First-principles data

fragmentation of a free SnF molecule into atomic tin and the F⁻ anion upon electron capture
functional: ωB97M-V//ωB97X-D3(BJ)
remark: not checked against measurements; an atom's spin-orbit lowering may be too small
minimum energy thermochemically required for the reaction at 0 K: 1.59 eV

CuAl2 in I4/mcm, randomly placed interstitial O atoms, 6.2 per 100 lattice sites
functional: GGA-PBEsol
typical d$_{NN}$(O–O): 4.70 angstrom
typical separation of O from its nearest Cu neighbour: 3.09 angstrom
typical separation of O from its nearest Al neighbour: 1.89 angstrom
typical d$_{NN}$(Cu–Cu): 2.38 angstrom
typical separation of Cu from its nearest Al neighbour: 2.52 angstrom
typical d$_{NN}$(Al–Al): 2.70 angstrom